According to HSEsol, Ni3Si in Pm-3m has an electronic density of states near the Fermi level (within about 0.4 eV) of 0.411 states/eV per atom.
According to vdW-DF2, Sc6Ru5Ag in Immm has an electronic density of states near the Fermi level (within about 0.4 eV) of 0.569 states/eV per atom.
At the hybrid DFT (HSE06) level, CrB4 in Pnnm shows an electronic density of states near the Fermi level (within about 0.4 eV) of 0.066 states/eV per atom, a G_VRH of 296.1 GPa, a polycrystalline Young's modulus (Hill) of 668.4 GPa, a Poisson's ratio (Hill) of 0.129, a longitudinal sound speed in the polycrystalline material of 12.54 km/s and a vt (polycrystal) of 8.187 km/s.
According to HISS, Sc6Ru5Co in Immm has an electronic density of states near the Fermi level (within about 0.4 eV) of 0.461 states/eV per atom.
According to DFT (r2SCAN), IrBi2O6 in Pc has an electronic density of states near the Fermi level (within about 0.4 eV) of 0.492 states/eV per atom.
According to DFT-PBEsol, Hf2Ti2Mn3Ir in Pmmm has an electronic density of states near the Fermi level (within about 0.4 eV) of 0.911 states/eV per atom, a spin polarization ratio near the Fermi energy of -32.76 %, a G_VRH of 83.40 GPa, a polycrystalline Young's modulus (Hill) of 218.7 GPa, a frequency of the highest optical mode at Γ in the computed cell of 277.8 cm^-1 and a highest spin moment of any atom of 0.586 μB.
According to rev-vdW-DF2, Pt2AgS4 in I41/amd has an electronic density of states near the Fermi level (within about 0.4 eV) of 0.529 states/eV per atom.
According to r²SCAN+rVV10, a neutral ruthenium monovacancy in RuRh3Co2Al6 in P4/mmm (48-atom cell) has an electronic density of states near the Fermi level (within about 0.4 eV) of 0.250 states/eV per atom, a spin polarization ratio near the Fermi energy of 20.11 %, a net μ_spin per cell of 2.684 μB and a highest spin moment of any atom of 0.618 μB.
According to DFT (LDA), V5P3N in P63/mcm has an electronic density of states near the Fermi level (within about 0.4 eV) of 0.836 states/eV per atom.
According to hybrid DFT (HSE06), Ti5Cu3Al2 in P3m1 has an electronic density of states near the Fermi level (within about 0.4 eV) of 0.522 states/eV per atom.
According to DFT (LDA), Ag substituting for Ni (next to 6 Al and 7 Ni) in Ni5Al3 in Cmmm (1 in 20) has an electronic density of states near the Fermi level (within about 0.4 eV) of 0.465 states/eV per atom.
According to DFT (r2SCAN), iron on the palladium site (site 2 of 4) in Y2Pd9Te in P4/mmm (1 in 36) has an electronic density of states near the Fermi level (within about 0.4 eV) of 0.473 states/eV per atom, a spin polarization ratio near the Fermi energy of -9.33 %, a net μ_spin per cell of 3.984 μB and a highest spin moment of any atom of 3.425 μB.
According to BEEF-vdW, neutral antisite tin on the silver sublattice (next to 10 Ag and 2 Sn) in Ag7Sn in Fm-3m (32-atom cell) has an electronic density of states near the Fermi level (within about 0.4 eV) of 0.294 states/eV per atom.
According to r²SCAN+SOC, hafnium on the lanthanum site in LaZnAl2Si in I4mm (1 in 9) has an electronic density of states near the Fermi level (within about 0.4 eV) of 0.441 states/eV per atom.
According to DFT-PBEsol, LaCu3Ge2 in P63/mmc has an electronic density of states near the Fermi level (within about 0.4 eV) of 0.400 states/eV per atom.
According to DFT (r2SCAN), calcium on the barium site in BaIrGe in P213 (1 in 8) has an electronic density of states near the Fermi level (within about 0.4 eV) of 0.515 states/eV per atom.
At the DFT (r2SCAN) level, Au3In4Sn2 in P-3m1 shows an electronic density of states near the Fermi level (within about 0.4 eV) of 0.334 states/eV per atom.
At the DFT-PBEsol level, a neutral F interstitial in RuWO5 in Pmma (28-atom cell) shows an electronic density of states near the Fermi level (within about 0.4 eV) of 0.225 states/eV per atom.
At the DFT (r2SCAN) level, SrAgCu2Sb2 in P-3m1 shows an electronic density of states near the Fermi level (within about 0.4 eV) of 0.397 states/eV per atom.
At the HISS level, a neutral yttrium monovacancy (8-fold site) in Mg3Y2 in P4/mmm (40-atom cell) shows an electronic density of states near the Fermi level (within about 0.4 eV) of 0.632 states/eV per atom.
According to optB88-vdW, Li2RhGa in F-43m has an electronic density of states near the Fermi level (within about 0.4 eV) of 0.315 states/eV per atom.
According to DFT-PBEsol, ruthenium on the cobalt site (next to 4 Co and 8 Pt) in Co2Pt2PdNi in P4mm (25% Ru) has an electronic density of states near the Fermi level (within about 0.4 eV) of 1.324 states/eV per atom, a spin polarization ratio near the Fermi energy of -35.97 %, a net μ_spin per cell of 8.197 μB and a highest spin moment of any atom of 1.856 μB.
At the DFT (LDA) level, ScPd4As2 in P42/mnm shows an electronic density of states near the Fermi level (within about 0.4 eV) of 0.615 states/eV per atom.
At the revTPSS level, a neutral palladium monovacancy in Sc3PdAg2 in P4/mmm (24-atom cell) shows an electronic density of states near the Fermi level (within about 0.4 eV) of 0.951 states/eV per atom.